Calculated properties

At the PBEsol level, CsSbH (space group C2/m, No. 12) shows a bulk modulus B of 10 GPa. According to N12, WRh (space group Pmma, No. 51) has an electronic DOS in a window of about ±0.4 eV centered on the Fermi energy of 0.620 states/eV per atom. At the HSE06+D3(BJ) level, Bi3S4 (space group R-3m) (+1.6% biaxial strain in the (0001) plane) shows a calculated E_gap of 0.00 eV. According to PBEsol+DMFT, Co2TaSi2 (space group I4/mmm) has a largest long-lived d-shell local moment in the paramagnetic state of 0.104 μB, a largest instantaneous d-shell magnetic moment of 1.335 μB and a quasiparticle mass enhancement 1/Z of 1.212. According to PBEsol, SbGaCl6 (space group R-3, No. 148) (remark: without LO-TO splitting) has an ω_max(Γ) of 303 cm-1. According to HSE06, Hg7O3Cl2 (space group Pbcm, No. 57) has a calculated E_gap of 1.92 eV. At the HSE06 level, Zr2AgAuZn4 (space group Amm2, No. 38) shows a formation enthalpy of -0.29 eV/atom. According to r2SCAN, ScNi (space group Pm-3m) (remark: without LO-TO splitting) has an ω_max(Γ) of 202 cm-1. At the PBEsol+DMFT level, LaLuMn2Al6 (space group Fm-3m, No. 225) shows a largest long-lived d-shell local moment in the paramagnetic state of 0.217 μB, a largest instantaneous d-shell magnetic moment of 1.814 μB and a quasiparticle mass enhancement 1/Z of 1.209. According to PBEsol+DMFT, NiAs-type NbS has a largest long-lived d-shell local moment in the paramagnetic state of 0.123 μB, a largest instantaneous d-shell magnetic moment of 1.688 μB and a quasiparticle mass enhancement 1/Z of 1.117. At the r2SCAN level, TlHBr2 (space group I4/mcm, No. 140) (sheared by +1.5% between the [110] and [001] axes) shows a calculated lowest direct band-gap energy E_dir of 2.752 eV. According to WC, Cd4SnSe5 (space group R-3m, No. 166) (remark: doubtful) has an electronic DOS in a window of about ±0.2 eV centered on the Fermi energy of 0.115 states/eV per atom. According to r2SCAN, AuScO2 (space group R-3m, No. 166) (lattice parameters set to AgScO2 values) has a C13 of 103.7 GPa, a C33 of 370.7 GPa, a C44 of 22.33 GPa, a ν (Hill average) of 0.352, a polycrystalline longitudinal sound velocity of 5.070 km s⁻¹ and a v_t (polycrystal) of 2.424 km s⁻¹. According to HSE06+D3, CH5NSe2 (space group Pc, No. 7) (at 4 GPa) has a mean atomic volume of 11.9 Å^3/atom. At the HSE06 level, LaCuCdAs2 (space group P3m1, No. 156) (remark: without LO-TO splitting) shows an ω_max(Γ) of 192 cm-1. At the HSE06 level, Sc3CoGa3Ge2 (space group P-62m, No. 189) shows a mean atomic volume of 16.7 Å^3/atom. At the r2SCAN level, In4NP2As (space group C2) shows a total energy with respect to the Pmm2 configuration with 29% unlike-atom pairs of -26.94 meV per atom. According to PBEsol, Li4MnVAs3O12 (space group P1, No. 1) has a Debye temperature Θ_D from the average sound velocity of 437.5 K. According to r2SCAN, Pt2NiSn (space group P4/mmm, No. 123) has a Debye temperature Θ_D from the average sound velocity of 302.8 K. At the r2SCAN level, ZnPb2Sn2Te5 (space group R3m, No. 160) (remark: doubtful: this method may have relaxed the cell to another structure than the given one) shows a formation enthalpy of -0.34 eV/atom. According to HSE06, Sc2MnZrO6 (space group R3, No. 146) (lattice parameters set to Sc2MnTiO6 values) has a largest atomic spin magnetic moment of 4.537 μB. At the PBEsol level, AgSeO2F (space group P21/m, No. 11) (lattice parameters set to NaSeO2F values) shows an electron effective mass of 1.18 m₀. At the HSE06 level, Gd2CuPtAl8Ge4 (space group C2/m, No. 12) shows a formation enthalpy of -0.57 eV/atom. According to PET-MAD-S 1.6 (machine-learned potential), Sc2Ru4GaZn (space group P4/mmm, No. 123) (remark: without LO-TO splitting) has an ω_max(Γ) of 264 cm-1.